a Si dangling bond (backed by two O and one Si) near the interface of SiO2 on Si(001) (model 2), 0.9 Å into the amorphous SiO2 from interface 1, total charge -1, reaction: Si-H + H in a bond of the channel → bare Si + H2
functional: DFT-r2SCAN
remark: one path at one site in one model; the bonds that change differ from those named; an end point may not be fully relaxed; the same calculation in HSE06 missed its lab check
energy of the initial state relative to the neutral dangling bond alone, H2 in the gas and an electron at the conduction edge of Si: 0.11 eV
energy of the transition state relative to the neutral dangling bond alone, H2 in the gas and an electron at the conduction edge of Si: 1.25 eV
energy of the final state relative to the neutral dangling bond alone, H2 in the gas and an electron at the conduction edge of Si: 0.99 eV

Si dangling bond with three Si back-bonds in the near-interface region of Si(001) covered by Si2N2O, 1.0 Å into the Si from interface 2, total charge -1, reaction: Si-H + H in a bond of the channel → bare Si + H2
functional: HISS
remark: one path at one site in one model; the bonds that change differ from those named; the same calculation in HSE06 missed its lab check
energy of the initial state relative to the neutral dangling bond alone, H2 in the gas and an electron at the conduction edge of Si: -0.58 eV
energy of the transition state relative to the neutral dangling bond alone, H2 in the gas and an electron at the conduction edge of Si: 1.62 eV